Task: estimate the SevenNet-l3i5 (machine-learned potential) result for tetragonal CuRh₂Pt (No. 119).
Answer: bulk modulus 206 GPa

Q: What does HSE06 give for cubic Cu₃InC (No. 221)?
A: The bulk modulus is 121 GPa.

Q: What does rVV10 give for monoclinic ordered Al₀.₇₅Ga₀.₂₅Te₀.₅Se₀.₂₅S₀.₂₅ (No. 8)?
A: The bulk modulus is 27 GPa.

Q: What does HSE06 give for orthorhombic LaRu₂B₂ (No. 70)?
A: The bulk modulus is 184 GPa.